Computed values

chalcopyrite In$_{0.5}$Al$_{0.5}$As, neutral vacancy on the indium sublattice, In-rich by r²SCAN+rVV10 => unrelaxed formation energy 4.31 eV, change of net moment 3 μB
YBO2Se in Cmc21, neutral Se vacancy, Se-rich by r²SCAN => unrelaxed formation energy 4.99 eV, change of net moment 0.0 μB
V$_{2}$AlC MAX phase in P6$_{3}$/mmc, neutral vacancy on the aluminum sublattice, Al-rich by r²SCAN => unrelaxed formation energy 3.11 eV, change of net moment 0.0 μB
Y4In2O in P21/m, neutral O vacancy, O-rich by r²SCAN => unrelaxed formation energy 6.77 eV, change of net moment -0.2 μB